Computed values

- KCuS (space group Pnma, #62), Mn incorporated on the Cu sublattice (MnCu): r2SCAN+rVV10 with HSE06 band edges full width at half maximum of the emission band at 300 K for electron capture at charge +1 0.30 eV
- ZrSi2O6 (space group C2/c, #15), N incorporated on the O sublattice (NO), site 8f at 0.12 0.06 0.64, in the growth that favours it most: r2SCAN with HSE06 band edges defect formation energy at mid-gap 1.78 eV